Computed values

## AlBGaInSb4 [I-4]
HSE06 results
calculated direct band gap: 1.019 eV

## zinc-blende Si0.5Ge0.5
PET-OMat-S (machine-learned potential) results
volume per atom: 22.0 Å3/atom

## Co3NiRh2Ti2 [Fmmm], under uniaxial strain of +2.4% in the [001] direction, other dimensions fixed
PBEsol results
remark: without LO-TO splitting
highest Γ-point phonon frequency: 277 cm⁻¹

## BeCd3Se4 [R3m]
HSE06 results
calculated band gap: 1.78 eV

## SnGe3 [R-3m], +2% uniaxial strain along [11-20]
SevenNet-l3i5 (machine-learned potential) results
remark: without LO-TO splitting
highest Γ-point phonon frequency: 222 cm⁻¹

## CsAlSe2 [C2/c]
mTASK results
orientationally averaged effective hole mass (harmonic average): 1.744 m_e

## AsC2SbY4 [P-6m2]
MS-PBEl results
formation energy from the elements: -0.78 eV atom⁻¹

## CsCdBiCl6 [P312]
PBEsol results
formation energy from the elements: -1.34 eV atom⁻¹